PBEsol ΔSCF on r²SCAN geometries gives a tellurium–arsenic defect pair (TeAs–AsGa) in ZB GaAs (charge +1, atom: As with 3 As at 2.46 Å and 3 Ga at 3.08 Å, part of the defect) (remark: such values missed their lab check; one k-point can split like atoms by about 0.3 eV) a ΔEB(As 3d) relative to the perfect crystal of 0.98 eV. HSE06 ΔSCF gives an As atom (bonded to 1 As at 2.52 Å and 2 Ga at 2.52 to 2.55 Å; 1.5 Å from the defect's centre; 0.8 Å into the GaAs from the interface) at an As dangling bond (backed by two Ga) with added Cl (charge 0; 0.5 Å into the GaAs from the interface) in a stack of Al2O3 on As-terminated GaAs(001) (remark: atoms' shifts narrowly missed their lab check; one small model of the interface; the passivant doesn't stay bonded at the defect; the defect has rebonded away from its first site) an As 3d BE shift vs. the same atom without the defect of 0.00 eV.